Simulation summary

RPBE//r2SCAN+rVV10 run on α-cristobalite SiO2(101) with 4.9 single silanols per nm², reaction O-Cu(acac)* + HCOOH → O-Cu(O2CH)* + Hacac (co-reactant's ligand exchange; following O-H* + Cu(acac)2 → O-Cu(acac)* + Hacac; the grafted Cu is bonded to one O of the surface), 1.63 nm² cell (remark: not checked against measurements) finished: energy of adsorption before reaction, with negative values for bound states = -0.22 eV, reaction energy from separated reactants to separated products = 0.69 eV, best-site reaction energy including product desorption, from separated reactants to separated products (best of the sites found) = 0.29 eV, energy of reaction from isolated reactants to adsorbed products, before any product desorbs = 0.93 eV, ΔE_des of the gaseous product = -0.24 eV